Computed values

crystal  symmetry  case  functional  remark  result
Heusler MnRh2Ge  -  -  DFT-PBEsol  without LO-TO splitting  highest Γ-point phonon frequency 247 cm^-1
TaNb2C3  Immm, No. 71  uniaxial [001] strain of -2.25%  rev-vdW-DF2  -  volume per atom 11.1 A^3/atom
Cu2GaAlO4  P2/m, No. 10  at 2.5 GPa  DFT-PBE  -  longest O bond length in the first coordination shell 2.013 Å; volume change -1.591 %
MgIn3  I4/mmm, No. 139  -  DFT-PBE  -  formation enthalpy -0.04 eV atom⁻¹
HfNbP2  P-6m2  +1.5% uniaxial strain along [1-100]  DFT-PBEsol  -  computed E_g 0.00 eV
Fe3NiB4  Pm, No. 6  -  WC  -  computed E_g 0.00 eV
CaSrSn2O6  P4/mmm, No. 123  -  DFT-PBEsol  -  volume per atom 13.2 A^3/atom
CoAl3  Pm-3m, No. 221  uniaxial [111] strain of +2.4%  EAM (force field)  -  volume per atom 14.6 A^3/atom